DFT results

When ZnSnN2 in R-3m is calculated with r²SCAN, the density is 7.837 g/cm³, the mean distance to the nearest neighbour is 2.224 Å, the lattice constant a is 3.172 Å, the lattice constant c is 15.47 Å and the mean distance from the Sn site to its 6 nearest neighbours is 2.208 Å.
When ordered In0.2Ga0.8P0.4As0.6 in R3m (pressure: 4 GPa) is calculated with HSE06, the lattice constant a is 3.952 Å, the lattice constant c is 48.51 Å, the density is 5.166 g/cm³, the mean distance to the nearest neighbour is 2.386 Å, the shortest distance from P to its first shell of neighbours is 2.324 Å and the longest distance from P to its first shell of neighbours is 2.467 Å.